Calculated properties

| Formula | Symmetry | Case | Method | Remark | Electronic density of states near the Fermi level (within about 0.2 eV) [states/eV per atom] | Spin polarisation near the Fermi level [%] | Largest local spin magnetic moment μ_spin [Bohr magnetons] |
|---|---|---|---|---|---|---|---|
| VFe₂Pd₆ | #69 | uniaxial strain ∥ [001]: -3% | BEEF-vdW | doubtful | 0.788 | -49.18 | 2.858 |